Relaxed structures from a DFT study of Ba on Hf's site next to W on Hf's site in HfO2 (P21/c)

They can include metastable forms, forms that only their symmetry keeps from distorting, and reference structures, such as a clean host or a free molecule. Many lattices were held, and may come from another functional. Learned potentials proposed many of the starting structures, and made any amorphous part.

A supercell with the defect (1 Ba, 46 Hf, 96 O and 1 W atoms, charge -2, net moment 2 μB), relaxed in HSE06:
144
Lattice="-4.2489 10.3633 -5.2169 4.2489 10.3633 5.2169 11.0918 -5.1816 -5.2374" pbc="T T T"
W 7.652 5.419 -9.001
O 5.905 6.498 -8.024
O 6.669 3.866 -7.771
O 6.626 9.043 -7.728
O 8.153 6.317 -7.359
O 8.48 11.251 -7.054
O 8.405 0.746 -7.002
O 3.317 6.018 -7.002
Hf 5.092 4.992 -6.788
Hf 5.054 10.162 -6.758
Hf 7.282 2.327 -6.293
Hf 2.177 7.562 -6.301
Hf 7.253 7.651 -6.292
O -1.157 8.583 -6.109
O 9.022 -1.766 -6.049
O 9.033 3.086 -6.001
O 3.929 3.452 -6.035
O 3.914 8.619 -6.043
O 9.029 8.668 -6.004
O 0.627 11.621 -5.37
O 10.835 11.655 -5.36
O 10.847 -3.952 -5.34
O 5.693 1.23 -5.333
O 10.87 1.192 -5.324
O 0.618 6.451 -5.319
O 5.742 6.458 -5.333
O 5.728 11.634 -5.344
O 1.107 9.134 -5.164
O 6.233 3.935 -5.138
O 11.077 6.675 -5.099
O 6.18 9.148 -5.098
O 8.125 6.833 -4.517
O -2.159 12.075 -4.485
O 2.919 6.93 -4.411
O 2.948 12.086 -4.445
O 8.049 12.077 -4.428
O 7.961 1.702 -4.331
Hf 4.651 2.823 -4.151
Hf -0.468 13.179 -4.158
Hf 9.773 13.188 -4.162
Hf 9.735 -2.385 -4.149
Hf 9.751 2.748 -4.135
Hf -0.491 8.045 -4.145
Hf 4.633 7.998 -4.136
Hf 9.804 8.005 -4.13
Hf 4.639 13.173 -4.146
Hf 6.833 0.191 -3.696
Hf 11.998 0.205 -3.719
Hf 1.735 5.429 -3.68
Hf 6.885 5.401 -3.721
Hf 12.028 5.398 -3.676
O -1.817 9.491 -3.704
Hf 1.76 10.579 -3.7
Hf 6.866 10.6 -3.691
Hf 11.998 10.589 -3.708
Hf 6.858 15.752 -3.688
O 8.607 4.317 -3.463
O 8.57 -0.872 -3.423
O 3.48 4.344 -3.436
O 3.521 9.534 -3.435
O 8.56 9.49 -3.411
O 8.545 14.639 -3.41
O 3.475 14.679 -3.417
O 0.403 11.893 -2.81
O 5.296 1.343 -2.735
O 10.414 1.311 -2.725
O 0.134 6.497 -2.705
O 5.31 6.526 -2.74
O 10.403 6.499 -2.677
O 5.312 11.713 -2.73
O 10.404 11.697 -2.748
O 5.29 16.883 -2.722
O 0.796 8.939 -2.638
O 5.779 -1.353 -2.522
O 0.684 3.852 -2.492
O 5.785 3.858 -2.518
O 5.793 9.025 -2.498
O 10.88 9.01 -2.517
O 5.769 14.214 -2.492
O 0.691 14.304 -2.463
O 10.877 3.845 -2.445
O 7.577 0.836 -1.788
O 2.517 0.86 -1.832
O 12.745 6.049 -1.815
O 2.494 6.075 -1.821
O 7.615 6.063 -1.85
O 2.533 11.229 -1.799
O 7.606 11.233 -1.804
O 2.505 16.409 -1.818
Hf 4.207 4.982 -1.552
Hf 4.223 -0.217 -1.543
Hf -0.903 4.947 -1.519
Hf 9.335 4.964 -1.538
Hf 4.226 10.15 -1.526
Hf 9.323 10.14 -1.547
Hf -0.883 15.349 -1.511
Hf 4.232 15.355 -1.527
Ba -1.036 10.309 -1.412
Hf 1.345 2.358 -1.083
Hf 6.428 2.373 -1.095
Hf 11.547 2.375 -1.091
Hf 11.536 7.54 -1.091
Hf 1.286 7.588 -1.086
Hf 6.439 7.555 -1.097
Hf 1.405 12.778 -1.072
Hf 6.452 12.758 -1.085
Hf 1.336 17.927 -1.096
O 3.046 3.476 -0.842
O 8.147 3.463 -0.826
O 13.239 3.482 -0.806
O 3.049 8.641 -0.815
O 8.157 8.631 -0.823
O 3.09 13.848 -0.791
O 4.883 6.433 -0.131
O 9.952 6.423 -0.109
O 4.917 11.619 -0.122
O 0.213 19.448 0.039
O 0.238 3.889 0.121
O 5.349 3.927 0.102
O 10.448 3.926 0.127
O 5.359 9.104 0.099
O 10.457 9.092 0.084
O 5.384 14.31 0.111
O 0.251 14.369 0.117
O 0.359 8.976 0.306
O 2.118 6.845 0.777
O 7.176 6.906 0.792
O 12.237 6.907 0.784
O 2.249 12.001 0.796
O 7.18 12.117 0.81
O 2.072 17.239 0.787
Hf 3.787 7.977 1.06
Hf 8.894 7.979 1.065
Hf 3.831 13.172 1.098
Hf 5.999 5.391 1.53
Hf 6.021 10.578 1.512
O 2.612 4.295 1.824
O 2.643 9.462 1.835
O 7.75 9.518 1.754
O 2.615 14.653 1.803
O 4.446 6.542 2.489
O 4.469 11.696 2.513
O 4.958 9.034 2.697
Hf 3.375 10.121 3.683
